Calculated properties

crystal	symmetry	case	theory	result	observed
CsRbO6Cl2	R3m	Te replacing Cl (site 2 of 2), 1-in-6 replacement	PBE	lattice constant a 6.377 Å; mean distance from the doped site to its 3 nearest neighbours 1.845 Å; change in volume per atom 1.222 %	-
TiSiC2	R3m	B substituting for C (next to 1 Si and 3 Ti), 1 in 14	r²SCAN	lattice constant a 3.186 Å; lattice constant c 16.19 Å; mean distance from the doped site to its 4 nearest neighbours 2.075 Å; change in volume per atom 1.111 %	-
MgO2 (magnesium peroxide)	R-3m	-	PBEsol	lattice constant a 3.170 Å; lattice constant c 10.39 Å; density 3.103 g/cm³; mean distance to the nearest neighbour 1.679 Å; shortest distance between two atoms 1.478 Å	MgO2 (Pa-3): density 3.3 g/cm³
Cd4ZnS3Se2	R3m	Al replacing Cd (site 2 of 4), 25% Al-doped	PBEsol	lattice constant a 4.125 Å; lattice constant c 49.28 Å; mean distance from the doped site to its 4 nearest neighbours 2.401 Å; change in volume per atom -3.079 %	-
rock-salt strontium oxide	Fm-3m	-	PBE	lattice constant a 5.195 Å	a = 5.16 Å (cubic)
Fe2PtNi	Pmmm	-	PBEsol	lattice constant a 2.609 Å; lattice constant b 3.617 Å; lattice constant c 5.148 Å; density 12.49 g/cm³; mean distance to the nearest neighbour 2.479 Å; shortest distance between two atoms 2.404 Å	-
InGaSeTe	R3m	Si replacing Ga, 6.25% Si-doped	r2SCAN+D3(BJ)	lattice constant a 4.050 Å; lattice constant c 25.25 Å; mean distance from the doped site to its 4 nearest neighbours 2.592 Å; change in volume per atom -0.237 %	-
Al2Bi2Te3	R-3m	Se replacing Te (3-fold site), 1-in-12 replacement	PBEsol	lattice constant a 4.058 Å; lattice constant c 41.51 Å; mean distance from the doped site to its 3 nearest neighbours 2.543 Å; change in volume per atom -1.083 %	-